Simulation summary

With HSE06, we obtain for interstitial O near the interface of Al2SiO5 on GaN(0001) (4.6 Å into the amorphous Al2SiO5 from interface 2, the N face, (000-1), of GaN against Al2SiO5, bonded to 2 Al + 1 O at charge 0, bonded to 2 Al at charge -2) (remark: one site in one model; its depth differs with its charge) a total spin magnetisation in charge state -1 of 1 μB, a minimum bond length at the O atom (O–Al bond), charge state -1 of 1.785 angstrom, a net atomic charge on the O atom from IAO population analysis, charge state -1 of -0.55 e and a largest atomic Hirshfeld spin population, on O, charge state -1 of 0.71 μB.
Calculations on an O vacancy near the interface of HfO2/SiO2 on Si(001) (model 2) (a-HfO2, 1.1 Å from interface 3 = 2nd SiO2/HfO2 interface, 2×Hf, 1×Si bonded) with HSE06 (remark: one site in one model) yield a total spin magnetisation in charge state +1 of 1 μB, a shortest interatomic distance across the vacant site, Si-Hf, for charge state q = +1 of 3.18 angstrom and a largest atomic Hirshfeld spin population, on Si, charge state +1 of 0.43 μB.
Calculations on a Si dangling bond (backed by three Si) with added S near the interface of SiO2 on Si0.75Ge0.25(001) strained to Si (d_int = 0.8 Å (in Si0.75Ge0.25, from interface #2)) with HSE06 (remark: one site in one model; the passivant also bonds to other atoms; the defect moves or rebonds away from this site) yield a total spin magnetisation in charge state 0 of 1 μB, a minimum bond length at the S atom (S–Si bond), charge state 0 of 2.125 angstrom, a net atomic charge on the S atom from IAO population analysis, charge state 0 of -0.35 e and a largest atomic Hirshfeld spin population, on Si, charge state 0 of 0.51 μB.
With HSE06, we obtain for an O vacancy with added NH near the interface of amorphous HfO2 on amorphous SiO2 (0.3 Å into the amorphous HfO2 from interface 1) (remark: one site in one model) a total spin magnetisation in charge state -1 of 1 μB and a largest atomic Hirshfeld spin population, on Hf, charge state -1 of 0.32 μB.
Calculations on one F atom on free-standing monolayer h-BN with a 21.8° tilt boundary of pentagons and heptagons, with B-B bonds (the relaxed defect's two sides differ, and one is called the upper, where it lands from above) with RPBE-D3(0) on r²SCAN+rVV10 geometries yield a total magnetic moment of 1 μB.
Calculations on Zn_Hf defect near the interface between amorphous HfO2 and the amorphous In3GaZn2O8 beneath it (2.0 Å deep in the a-HfO2 layer measured from interface 1, bonded to 8 O) with HSE06 (remark: one site in one model) yield a total spin magnetisation in charge state 0 of 0.00 μB, a minimum bond length at the Zn atom (Zn–O bond), charge state 0 of 1.901 angstrom and a net atomic charge on the Zn atom from IAO population analysis, charge state 0 of 1.51 e.
With HSE06, we obtain for defect complex of N_O and H near the interface of amorphous Al2O3 on amorphous InGa3Zn2O8 (2.5 Å into the a-InGa3Zn2O8 from interface 1) (remark: one site in one model; the passivant doesn't stay bonded at the defect) a total spin magnetisation in charge state +6 of 0.00 μB.
Calculations on a P vacancy near the interface between Al2O3 and In-terminated InP(001) (1.9 Å into the InP from interface 2, the lower cation-terminated (001) face of InP against Al2O3, at a site bonded to 4 In) with HSE06 (remark: one site in one model; the defect moves or rebonds away from this site) yield a total spin magnetisation in charge state +2 of 1 μB, a d_min(In–In) across the vacancy, q = +2 of 3.53 angstrom and a largest atomic Hirshfeld spin population, on In, charge state +2 of 0.39 μB.
With HSE06, we obtain for N on O's site near the interface of amorphous HfO2 on amorphous InGa3Zn2O8 (1.1 Å into the amorphous HfO2 from interface 1, at a site bonded to 3 Hf) (remark: one site in one model) a total spin magnetisation in charge state +2 of 1 μB, a minimum bond length at the N atom (N–O bond), charge state +2 of 1.348 angstrom, a net atomic charge on the N atom from IAO population analysis, charge state +2 of -0.38 e and a largest atomic Hirshfeld spin population, on N, charge state +2 of 0.60 μB.
With HSE06, we obtain for an O vacancy near the interface of orthorhombic Hf0.5Zr0.5O2(100) on amorphous Al2O3 (2.1 Å from interface 1 on the o-Hf0.5Zr0.5O2 side, site with 2 Hf and 1 Zr neighbours) (remark: one site in one model) a total spin magnetisation in charge state +1 of 1 μB, a shortest interatomic distance across the vacant site, Zr-Hf, for charge state q = +1 of 3.68 angstrom and a largest atomic Hirshfeld spin population, on Zr, charge state +1 of 0.32 μB.
With HSE06+D3(BJ), we obtain for sulfur on the oxygen site near the a-HfO2/1L-WS2 interface (3.0 Å deep in the a-HfO2 layer measured from interface 1, bonded to 3 Hf) (remark: one site in one model) a total spin magnetisation in charge state +1 of 1 μB, a minimum bond length at the S atom (S–Hf bond), charge state +1 of 2.539 angstrom, a net atomic charge on the S atom from IAO population analysis, charge state +1 of -0.26 e and a largest atomic Hirshfeld spin population, on S, charge state +1 of 0.52 μB.
Calculations on H_i in the interfacial region of HfO2 on Si(001) (0.7 Å into the amorphous HfO2 from interface 1, the upper (001) face of Si against HfO2, bonded to 1 O at charge +1, bonded to 1 Hf + 1 Si at charge -1) with HSE06 (remark: one site in one model) yield a total spin magnetisation in charge state -1 of 0.00 μB, a minimum bond length at the H atom (H–Si bond), charge state -1 of 1.730 angstrom and a net atomic charge on the H atom from IAO population analysis, charge state -1 of -0.29 e.
With HSE06, we obtain for the oxygen vacancy with 2 adjacent Hf replaced by 2 La near the interface between amorphous HfO2 and amorphous InGaZnO4 (5.7 Å into the a-HfO2 from interface 1) (remark: one site in one model) a total spin magnetisation in charge state 0 of 0.00 μB.
With HSE06, we obtain for an N vacancy near the interface of pseudomorphic Al0.5Ga0.5N on GaN(0001) (0.9 Å inside GaN from its N-polar (000-1) interface with Al0.5Ga0.5N (interface 2), bonded to 1 Al and 3 Ga) (remark: one site in one model) a total spin magnetisation in charge state +3 of 0.00 μB and a d_min(Ga–Ga) across the vacancy, q = +3 of 3.86 angstrom.
Calculations on C on O's site with added H near the interface of amorphous Al2O3 on β-Ga2O3(-201) (β-Ga2O3, 3.4 Å from interface 1) with HSE06 (remark: one site in one model; the passivant doesn't stay bonded at the defect) yield a total spin magnetisation in charge state +4 of 1 μB and a largest atomic Hirshfeld spin population, on C, charge state +4 of 0.49 μB.
With HSE06+D3(BJ), we obtain for interstitial H near the interface of amorphous HfO2 on monolayer WSe2 (0.3 Å into the monolayer WSe2 from interface 2, bonded to 1 O at charge +1, bonded to 1 Se at charge -1) (remark: one site in one model; the defect moves or rebonds away from this site; its depth differs with its charge) a total spin magnetisation in charge state +1 of 0.00 μB, a minimum bond length at the H atom (H–O bond), charge state +1 of 0.962 angstrom and a net atomic charge on the H atom from IAO population analysis, charge state +1 of 0.39 e.